First-principles data

Task: estimate the r2SCAN meta-GGA result for CaY4Zn5 (P4/mmm).
Answer: shear modulus 35 GPa and Young's modulus 88 GPa